crystal; space group; system; method; remark; E_f [eV/atom]; expt.
Cs2Y2S3O; Pm, no. 6; -; PBEsol; -; -2.1; -
Pb5SSe2Te2; R3m, no. 160; -; revTPSS; doubtful: it includes the strain energy of another functional's geometry; -0.5; -
AuAg2Cl3; Cmcm; -; PBEsol; -; -0.3; -
BaCaHf2O6; Pmm2, no. 25; -; LDA; -; -3.8; -
InGaPBi; Pmm2; -; LDA; -; 0.0; -
Rb5PH2; P4/mmm, no. 123; -; PET-MAD-S 1.6+D3(BJ) (machine-learned potential); -; -0.2; -
Nb4As3P; P1, no. 1; 38% unlike-species pairs, P1 ordering; r2SCAN; -; -0.9; -
SiSn; Cm; -; r2SCAN; -; 0.1; -
ZrLiSiAs; P4/nmm, no. 129; -; SevenNet-l3i5 (machine-learned potential); -; -0.8; -
InB3N4; P-43m, no. 215; -; PBEsol; -; -0.3; -
CdHgZn3Te5; Cm, no. 8; -; PBEsol+D3(BJ); doubtful: it includes the strain energy of another functional's geometry; -0.3; -
RuFe; Cmmm, no. 65; -; LAK; doubtful: it includes the strain energy of another functional's geometry; 0.1; -
Hf3Co3GeSi2; P-6, no. 174; -; r2SCAN; -; -0.7; -
NaScBi2Sb2; Pm, no. 6; -; AM05; -; -0.3; -
KLaTi2O6; Pmm2; -; PBEsol; -; -3.2; -
tetragonal TlS; I4/mcm; -; PBE; -; -0.2; formation enthalpy -52.72 kJ/mol (298 K)